self-consistent phonons (a learned potential corrected by r²SCAN, on DFT's structure as the potential relaxed it when warm) predicts that tetragonal F4 Mg1 Na2 (I4/mmm, tetragonal) (temperature: 300) has an anharmonicity score at 300 K for classical nuclei from SCPH with an r²SCAN-corrected ML potential of 0.67.

self-consistent phonons (a learned potential corrected by r²SCAN+rVV10, on DFT's structure as the potential relaxed it when warm) gives tetragonal H4 Mg1 Na2 (I4/mmm, tetragonal) (temperature: 300) an anharmonicity score at 300 K for classical nuclei from SCPH with an r²SCAN-corrected ML potential of 0.39.